Calculated properties

Calculations on the gas-phase dissociation MgCl(NHMe) → Mg(NHMe) + Cl with PBE0-D3(BJ)//ωB97X-D3(BJ) (remark: not checked against measurements) yield a bond dissociation energy at 0 K of 4.70 eV.